{"formula": "BiScO3", "sg": "R3c", "case": "(0001) surface", "xc": "r²SCAN", "remark": "may be polar", "surface energy γ [J m⁻²]": 1.3}
{"formula": "monoclinic Co2TiScSi2", "sg": "P2_1/c, monoclinic", "case": "(10-1) surface", "xc": "r²SCAN", "surface energy γ [J m⁻²]": 2.1}
{"formula": "hexagonal Ru3B2", "sg": "P6_3/mmc, hexagonal", "case": "(0001) surface", "xc": "r²SCAN", "surface energy γ [J m⁻²]": 2.6}
{"formula": "LiV2Mo2O8(AsO4)", "sg": "P21/c", "case": "(10-1) surface", "xc": "r2SCAN+rVV10", "surface energy γ [J m⁻²]": 0.8}